Computed values

With OFR2, we obtain for monoclinic Ga5 Ge7 Mo2 Nb1 Ti3 (No. 5) a mean atomic volume of 15 Å^3/atom.
With r2SCAN, we obtain for MAB phase Mn2AlB2 (Cmmm) a crystal density of 5.49 g/cm³, a cohesive energy of 4.88 eV atom⁻¹ and an electronic DOS g(E$_F$) of 0.36 per eV per atom.
Calculations on the (011) surface of CaF2 (Pnma) with r²SCAN+rVV10 yield a surface formation energy of 0.8 J/m². Experimentally, CaF2 (Fm-3m) has a surface energy of 0.45 J/m² (experimental).
With r2SCAN, we obtain for the (211) surface of VSi4C5 (I-4) a surface formation energy of 2.6 J/m².